Simulation summary

| formula | system | method | remark | ¹⁷O quadrupolar coupling constant C_Q [MHz] | quadrupole asymmetry parameter η |
|---|---|---|---|---|---|
| amorphous InZnO_x (In/Zn = 5/1) | O atom (bonded to 4 In; 2.85 Å from the defect) at an O vacancy holding one H (charge +1; as H on metal; the missing O was bonded to 2 In and 1 Zn; nearest metals Zn at 1.9 Å, In at 2.2 Å, In at 2.6 Å, Zn at 2.7 Å and In at 3.3 Å) | r2SCAN | such values missed their lab check; a learned potential made the glass; includes a lasting rearrangement of the glass | 4.07 | 0.55 |